DFT results

Task: estimate the r²SCAN result for oxygen on the nitrogen site neighboring sulfur on the nitrogen site in wurtzite AlN (space group P6₃mc, hexagonal) (charge 0) (remark: such values missed their lab check, which had only other elements).
Answer: initial-state ΔEB(Al 2p), defective minus perfect crystal, for a single atom 3.5 Å from the defect centre (lower signed value of 2 site types there) 0.08 eV, initial-state Al 2p core-level binding energy shift relative to the pristine crystal for an atom 3.5 Å from the defect center (higher value of 2 inequivalent site types at that distance) 0.24 eV, initial-state ΔBE(Al 2p) vs. defect-free crystal (single atom at r = 3.6 Å from defect center) -0.67 eV and initial-state ΔBE(Al 2p) vs. defect-free crystal (single atom at r = 5.9 Å from defect center) -0.28 eV

Task: estimate the r²SCAN result for lead on the aluminum site in alpha-Al₂O₃ (space group R3̄c, rhombohedral) (charge -1) (remark: such values missed their lab check, which had only other elements).
Answer: initial-state ΔEB(Al 2p), defective minus perfect crystal, for a single atom 3.0 Å from the defect centre (lower signed value of 2 site types there) -0.60 eV, average initial-state Al 2p core-level shift (CLS, binding-energy scale) from pristine bulk for 3 atoms in the shell 3.0 Å from the defect center, higher in value of the shell's 2 environments -0.42 eV and mean initial-state Al 2p binding energy shift of 2 atoms at 3.1 Å from the defect centre, relative to the pristine crystal -0.40 eV